Simulation summary

Ga-site K (K_{Ga}) in hexagonal GaN (net magnetization 0 μB (q = +2), 1 μB (q = +1)) was studied in HSE06 (remark: the spin is unsure; may be a broken-symmetry spin state; the carrier's state changes on the way, so the curve is extrapolated; the carrier changes its orbital on the way; from an extrapolated curve; such barriers missed their lab check, and real ones can be far lower), where its ΔEb for electron capture, q = +2 (classical, from potential energy curves along the configuration coordinate) equals 2.27 eV.
Within HSE06, Si-site Ga next to a C-site vacancy (Ga_{Si}–V_{C}) in 4H-SiC (4H polytype, charge 0, spin 1/2, on the hexagonal site of Si and the quasi-cubic site of C, about Cs symmetry, nucleus: Si with 4 C at 1.88 to 1.89 Å, 3.03 Å from the atom with the most spin, mean of 2 alike) (remark: the isotropic part lacks core polarization) is found to have an isotropic hyperfine constant a(²⁹Si) of -23.7 MHz and an anisotropic part b of the silicon-29 hyperfine interaction (where A∥ = a + 2b) of -2.83 MHz.